Computed values

[r²SCAN] alpha-quartz SiO2 in P3221, C on O's site, charge -1, C1 symmetry, atom: the defect's C, with 2 Si as neighbours: Si–C–Si valence angle = 127 degrees